Calculated properties

crystal; symmetry; functional; reflectivity (450 nm) [%]; reflectivity (550 nm) [%]; reflectivity (633 nm) [%]; reflectivity (650 nm) [%]
Pt2Ir; No. 139; r2SCAN meta-GGA; 74; 75; 78; 78
CuCo2Y; No. 160; r2SCAN meta-GGA; 55; 54; 55; 56
Sc4IrPd2Zn; R-3m; r2SCAN meta-GGA; 33; 44; 47; 48
GaAg2Ba; No. 166; r2SCAN meta-GGA; 37; 64; 65; 65
PdSe2; No. 64; r2SCAN+rVV10; 62; 58; 59; 59
PtIrNi2; No. 123; r2SCAN meta-GGA; 73; 75; 76; 77
Al3Co2Mn; No. 123; r2SCAN meta-GGA; 43; 46; 49; 49
GaAgCu6; No. 187; r2SCAN meta-GGA; 59; 72; 82; 83
Ag4Mg4Ba; No. 87; r2SCAN meta-GGA; 67; 70; 71; 72
Y2RhSi3; P6/mmm; r2SCAN meta-GGA; 41; 49; 51; 51
Ta4Sb; I4/m; r2SCAN meta-GGA; 57; 53; 51; 51
Ti2CuIn; P4/mmm; r2SCAN meta-GGA; 48; 52; 50; 50
TiZrHf2N; No. 123; r2SCAN meta-GGA; 44; 47; 51; 53
La3Si3Cl2; No. 12; r2SCAN+rVV10; 37; 36; 39; 39
NiMo; No. 63; r2SCAN meta-GGA; 65; 64; 64; 64
PdAg4Sn; C2/m; r2SCAN meta-GGA; 57; 58; 71; 73